{"formula": "an N dangling bond (backed by two Si and one Al) with added F near the interface of Si3N4 on the polar faces of Al0.25Ga0.75N", "case": "1.1 Å into the amorphous Si3N4 from interface 1, the metal face, (0001), of Al0.25Ga0.75N against Si3N4", "xc": "HSE06", "remark": "one site in one model; shallow levels aren't counted; a lower structure may be missing; the passivant doesn't stay bonded at the defect; the defect moves or rebonds away from this site; a nearby site is lower; a lower state of another sort isn't counted", "most stable defect charge state with the Fermi energy at the valence-band maximum of Al₀.₂₅Ga₀.₇₅N [e]": 0.00, "charge state with the lowest formation energy for EF at the CBM of Al₀.₂₅Ga₀.₇₅N [e]": -2}